First-principles data

clean Si(001)-(2×1) with a top layer of Sb, neutral C atom on Si's site, 2.36 nm² simulation cell | rev-vdW-DF2//r²SCAN+rVV10 (remark: r2SCAN+rVV10 missed its lab check) | E_seg(9→3), inter-row site, negative = favourable 0.24 eV | E_seg, 9th → 3rd layer, under a dimer row (negative if favorable) -0.60 eV | fourth-layer segregation energy between the dimer rows, referenced to the ninth layer, negative if favourable 0.14 eV | E_seg, 9th → 4th layer, under a dimer row (negative if favorable) -0.39 eV | energy change on moving the atom from the ninth to the sixth layer -0.04 eV